compound  symmetry  functional  εs
Ti(SeO3)2  Pa-3  DFT-HSE06  18
rhombohedral CaHfO₆Sr₃  R3̄c  DFT-r2SCAN  17
tetragonal CdNa₂S₄Sn  I4̄2m  DFT-r2SCAN  7
cubic Be₃Se₄Zn  P4̄3m  DFT-r2SCAN  8